First-principles data

a-HfO$_2$ (6.7 F/nm²), C atom (bonded to 3 H and C) of intact adsorbed EtOH, coverage 0.84 per nm² by HSE06 ΔSCF on r2SCAN+rVV10 geometries (remark: not checked against measurements; one small patch, and a learned potential made the glass; the surface is metastable, as it has a lower form; a bond of the surface opens) → C 1s BE shift relative to the free EtOH molecule (C bonded to 3 H and C) 0.13 eV